r2SCAN+U and HSE06 run on BiNi2InO6 (space group R3) finished: highest infrared-active longitudinal optical mode frequency = 617 1/cm
r2SCAN and r2SCAN+rVV10 run on Ga2AlSb3 (space group I-4m2) finished: highest infrared-active longitudinal optical mode frequency = 341 1/cm